Calculated properties

At the r2SCAN+U level, the (001) monoclinic Fe4O(PO4)2 surface (P21/c) (outermost layer O, subsurface half a layer of Fe2O6 and FeP, from the bulk band edges) shows an ionization energy of 5.93 eV.
At the DFT (r2SCAN) level, the (001) orthorhombic RhPdP surface (Pnma) (outermost layer Pd, subsurface P) shows a directionally averaged tensile surface stress of 1.4 N/m.
According to DD-RSH-CAM, a S antisite on the Ge site (S_Ge) in orthorhombic In2GeS4 (Pnma) (remark: further charges may be stable) has a transition level ε(+2/0) measured from the VBM of 0.42 eV and a transition level ε(+2/0) measured down from the CBM of 1.01 eV.
At the DFT (r2SCAN) level, the (100) surface of SrSi2 (P4332) (ending in Si over Sr) shows an E_vac − E_F of 3.60 eV.
At the DFT (r2SCAN) level, a random alloy of Ga0.5In0.5TaO4 (P2/c) shows a mean atomic volume of 11.3 Å3/atom.
At the r2SCAN+rVV10 level, monoclinic TiSnS4 (C2/m) shows a DOS at the Fermi level (SOC included) of 0.04 per eV per atom.
At the r2SCAN+rVV10 level, orthorhombic ZnSb2O3Cl2 (Pnma) shows an exfoliation energy of 43.7 meV/Å², an energy of exfoliation of 98 meV per atom and a single-layer ionisation potential of 8.23 eV.
According to DFT (r2SCAN), the (211) cubic Ca6Ag16N surface (Im-3m) (outermost layer Ag, subsurface 2 Ca) has an E_vac − E_F of 3.22 eV.
According to r2SCAN with HSE06 band edges, H at an interstitial site (H_i) in rhombohedral CaSc2TiO6 (R3) (Δμ at the growth limit of lowest defect ΔH_f) has a midgap formation energy of 0.45 eV.
According to PBE0, a complex of an Y substitutional on Zr and a Ca substitutional on Zr (Y_Zr–Ca_Zr) in monoclinic ZrO2 (remark: the host may rearrange around Ca_Zr–Y_Zr(-1); the host may rearrange around Ca_Zr(0)) has a binding energy E_b for (Ca_Zr-Y_Zr) (q = -1) from Ca_Zr (q = 0) + Y_Zr (q = -1) (> 0 is attractive) of 0.41 eV.
At the r2SCAN+rVV10 level, the (100) tetragonal GeTe2 surface (I-42d) (outermost layer half a layer of Te, subsurface Ge) shows a directionally averaged tensile surface stress of 0.4 N/m.
Experimentally, CeO2 (Fm-3m) has an electron affinity of 4 eV (from conduction band minimum versus vacuum). According to hybrid DFT (HSE06), the (110) cubic CeO2 surface (outermost layer half a layer of CeO2, subsurface CeO2, from the bulk band edges) has an EA of 3.02 eV.
According to r2SCAN with HSE06 band edges, H at an interstitial site (H_i) in tetragonal Ba2ZnF6 (I4/mmm) has a transition level ε(+1/-1) measured from the VBM of 4.50 eV and a transition level ε(+1/-1) measured down from the CBM of 2.83 eV.
According to DFT (r2SCAN), the (100) surface of Nb4NiP (P4/mcc) (ending in P over Nb and, on the other side, ending in Nb over Nb and Ni) has a mean surface excess energy per unit area of 2.59 J/m² and a half the trace of the mean surface stress tensor (tensile positive) of 2.8 N/m.
At the r2SCAN+rVV10 level, the (001) tetragonal LaBiOS2 surface (P4/nmm) (outermost layer S, subsurface Bi, from the bulk band edges) shows an EA of 4.27 eV.
At the r2SCAN+rVV10 level, the (100) surface of Ba2YInTe5 (Cmc21) (ending in half a plane of Ba2YInTe5 over Ba2YInTe5, from the bulk band edges) shows an ionization energy of 4.78 eV.